Task: estimate the MS2 result for tetragonal Lu2ZrRh (P4/mmm) (using the Hf2ZrRh cell parameters).
Answer: near-Fermi-level density of states (DOS, window half-width ≈ 0.2 eV) 0.961 states/eV per atom and avg. Fermi velocity vF 3.347 10⁵ m/s

Q: What does DFT-r2SCAN give for tetragonal Au4TeSe5 (I4/m)?
A: The cell volume per atom is 21 Å³/atom.

Q: What does DFT-PBEsol give for orthorhombic BaIn2 (Imma) (+0.75% equibiaxial strain in (001))?
A: The cell volume per atom is 31 Å³/atom.

Q: What does DFT-PBEsol give for monoclinic Ta3TiCN3 (Pm)?
A: The B0 is 320 GPa.

Task: estimate the rVV10 result for rhombohedral Bi3AsSe3Te3 (R3m).
Answer: frequency of the lowest Γ-point optical mode (negative values denote imaginary frequencies) 16.90 1/cm

Task: estimate the DFT-HSE06 result for tetragonal Ni5Ag (P4/mmm) (using the Ni5Cu cell parameters).
Answer: frequency of the lowest Γ-point optical mode (negative values denote imaginary frequencies) 93.34 1/cm

Task: estimate the DFT-r2SCAN result for tetragonal Y2LuAlO (P4/mmm) (pressure: 10 GPa).
Answer: frequency of the lowest Γ-point optical mode (negative values denote imaginary frequencies) 130.1 1/cm

Q: What does rVV10 give for monoclinic Sn4S7Se (Cm)?
A: The formation enthalpy is -0.5 eV/atom.

Task: estimate the PET-OMat-S (machine-learned potential) result for Ti2NiAl9 (P-1) (remark: doubtful: the cell and its end members may not have kept one structure).
Answer: energy relative to the composition-weighted average of NiAl3 and TiAl3 in their C2/m forms 90.35 meV per atom

Task: estimate the PET-MAD-S 1.6 (machine-learned potential) result for tetragonal CuHg2AlTe4 (I-4).
Answer: isotropic shear modulus μ (Hill approximation) 17.74 GPa, Hill Young's modulus EH 47.16 GPa, elastic tensor component C11 60.34 GPa, elastic tensor component C12 39.52 GPa, elastic tensor component C13 38.99 GPa and elastic tensor component C33 58.39 GPa

Q: What does PET-OMAD-S (machine-learned potential) give for orthorhombic ZnGa3Al4 (Imm2)?
A: The B0 is 65 GPa.

Q: What does PET-OMat-S (machine-learned potential) give for Au2CdGeS3Te (Cm)?
A: The elastic Debye temperature θD is 132.9 K.